Simulation summary

According to DD-r2SCANH with spin-orbit coupling, Ruddlesden–Popper Ba3Sn2O7 has a minimum direct energy gap less the fundamental gap with the dielectric-dependent hybrid DD-r²SCANH of 0.27 eV.

According to r2SCAN+rVV10, Ag3 F6 Na3 O6 W2 (R-3) has a STH level depth of 1.44 eV and a stabilisation energy of the self-trapped hole relative to the delocalised hole of 0.69 eV.

At the r2SCAN level, the (100) surface of tetragonal Fe3B (I-4) shows a surface energy σ of 2.63 J/m².

At the r2SCAN+rVV10 level, Mg6Ni16Si7 (Fm-3m) shows a magnetic moment per atom of 0.00 μB per atom.